Calculated properties

HISS run on SnSi6C2Ge5 (P1) finished: electronic DOS in a window of about ±0.4 eV centered on the Fermi energy = 0.059 states/eV per atom
HSE run on trigonal GaSc3Zn2(11-20) surface (No. 164), 4.7 Å film finished: calculated Eg = 0.00 eV
GGA-PBEsol run on rhombohedral Co2Ni5Pd (No. 160) finished: electronic DOS in a window of about ±0.4 eV centered on the Fermi energy = 1.333 states/eV per atom, near-EF spin polarization = -63.57 %, maximum local spin moment = 1.755 μ_B
HSE run on monoclinic nickel tungstate(010) surface (No. 14), 4.7 Å film finished: maximum local spin moment = 1.735 μ_B
GGA-PBEsol run on Sn2NiF6, Ga substituting for Ni in a sheet, 1 in 4 finished: work function Φ = 4.75 eV
r²SCAN run on Mo3S9SeW2, 2D form (remark: doubtful) finished: ionisation energy = 5.87 eV
WC run on monoclinic Br4Cs2F2Ta(110) surface (No. 12), 6.1 Å film (remark: doubtful: it includes the strain energy of another functional's geometry) finished: γ_surf = 0.08 J m⁻²
PET-MAD-S 1.6 (machine-learned potential) run on SrScCuSSe2 (Cmcm) finished: softest optical mode frequency at q = 0 (negative if unstable) = 71.39 1/cm
GGA-PBEsol run on tetragonal MgO4Zn3 (No. 139), neutral Zn vacancy (VZn) (site 1 of 2), 40-atom cell, from the pure elements finished: formation enthalpy = 3.69 eV
GGA-PBEsol run on orthorhombic CsTe3YZn (No. 63), Bi incorporated on the Y sublattice (BiY), 1 in 6 finished: calculated largest energy gap near the Fermi level = 1.445 eV, calculated occupied-unoccupied gap = 1.445 eV
HSE run on monoclinic Si8Ta2TiV (No. 5), neutral Si vacancy (Vac_Si) (next to 4 Si, 2 Ta and 2 V), 36-atom cell finished: electronic DOS in a window of about ±0.4 eV centered on the Fermi energy = 0.295 states/eV per atom
r²SCAN+rVV10 run on Rh2Co (P-3m1), (10-10) surface, 9.1 Å film finished: electronic DOS in a window of about ±0.2 eV centered on the Fermi energy = 1.249 states/eV per atom, near-EF spin polarization = -18.25 %, maximum local spin moment = 2.217 μ_B